Computed values

optB86b-vdW on r2SCAN geometries gives dissolved Cd in TiSi2 in Fddd (rich limits set by the pure elements or spontaneous vacancies, ignoring other compounds) (remark: not checked against measurements) a Ti-rich equilibrium activation enthalpy of interstitial diffusion, with its most stable site as the zero of energy of 3.75 eV and a Si-rich equilibrium activation enthalpy of interstitial diffusion, with its most stable site as the zero of energy of 2.93 eV.

r2SCAN predicts that dissolved Ga in IrSi in Pnma (rich limits set by the pure elements or spontaneous vacancies, ignoring other compounds) (remark: not checked against measurements) has an Ir-rich equilibrium activation enthalpy of interstitial diffusion, with its most stable site as the zero of energy of 3.15 eV and a Si-rich equilibrium activation enthalpy of interstitial diffusion, with its most stable site as the zero of energy of 2.77 eV.

r2SCAN gives platinum impurity atoms dissolved in molybdenum monophosphide in P-6m2 (rich limits set by the pure elements or spontaneous vacancies, ignoring other compounds) (remark: not checked against measurements) a Mo-rich equilibrium activation enthalpy of interstitial diffusion, with its most stable site as the zero of energy of 5.79 eV and a P-rich equilibrium activation enthalpy of interstitial diffusion, with its most stable site as the zero of energy of 6.77 eV.

r2SCAN predicts that antimony impurity atoms dissolved in zirconium disilicide in Cmcm (rich limits set by the pure elements or spontaneous vacancies, ignoring other compounds) (remark: not checked against measurements) has a Zr-rich equilibrium activation enthalpy of interstitial diffusion, with its most stable site as the zero of energy of 6.36 eV and a Si-rich equilibrium activation enthalpy of interstitial diffusion, with its most stable site as the zero of energy of 5.57 eV.

PBEsol on r2SCAN geometries predicts that cobalt impurity atoms dissolved in titanium monosilicide in Pnma (rich limits set by the pure elements or spontaneous vacancies, ignoring other compounds) (remark: not checked against measurements) has a Ti-rich equilibrium activation enthalpy of interstitial diffusion, with its most stable site as the zero of energy of 3.68 eV and a Si-rich equilibrium activation enthalpy of interstitial diffusion, with its most stable site as the zero of energy of 2.63 eV.

RPBE on r2SCAN geometries gives palladium impurity atoms dissolved in vanadium(III) nitride in P-6m2 (rich limits set by the pure elements or spontaneous vacancies, ignoring other compounds) (remark: not checked against measurements) a V-rich equilibrium activation enthalpy of interstitial diffusion, with its most stable site as the zero of energy of 8.29 eV and a N-rich equilibrium activation enthalpy of interstitial diffusion, with its most stable site as the zero of energy of 10.24 eV.

optB86b-vdW on r2SCAN geometries predicts that cadmium impurity atoms dissolved in molybdenum monocarbide in P-6m2 (rich limits set by the pure elements or spontaneous vacancies, ignoring other compounds) (remark: not checked against measurements) has a Mo-rich equilibrium activation enthalpy of interstitial diffusion, with its most stable site as the zero of energy of 8.35 eV and a C-rich equilibrium activation enthalpy of interstitial diffusion, with its most stable site as the zero of energy of 8.80 eV.

r2SCAN gives rhenium impurity atoms dissolved in divanadium nitride in P-31m (rich limits set by the pure elements or spontaneous vacancies, ignoring other compounds) (remark: not checked against measurements) a V-rich equilibrium activation enthalpy of interstitial diffusion, with its most stable site as the zero of energy of 5.98 eV and a N-rich equilibrium activation enthalpy of interstitial diffusion, with its most stable site as the zero of energy of 7.62 eV.

RPBE on r2SCAN geometries gives manganese impurity atoms dissolved in columbium in Im-3m (remark: the same calculation in r2SCAN missed its lab check; this route is in doubt) a Q_int (equilibrium, from the most stable site) of 2.33 eV.

r2SCAN predicts that palladium impurity atoms dissolved in hafnium metal in P6_3/mmc (remark: this method missed its lab check) has a Q_int (equilibrium, from the most stable site) of 2.26 eV.

r2SCAN gives iron impurity atoms dissolved in nickel disilicide in Fm-3m (rich limits set by the pure elements or spontaneous vacancies, ignoring other compounds) (remark: not checked against measurements) a Ni-rich equilibrium activation enthalpy of interstitial diffusion, with its most stable site as the zero of energy of 5.23 eV and a Si-rich equilibrium activation enthalpy of interstitial diffusion, with its most stable site as the zero of energy of 5.57 eV.

optB86b-vdW on r2SCAN geometries gives tungsten impurity atoms dissolved in zirconium(IV) carbide in Fm-3m (rich limits set by the pure elements or spontaneous vacancies, ignoring other compounds) (remark: not checked against measurements) a Zr-rich equilibrium activation enthalpy of interstitial diffusion, with its most stable site as the zero of energy of 8.97 eV and a C-rich equilibrium activation enthalpy of interstitial diffusion, with its most stable site as the zero of energy of 10.16 eV.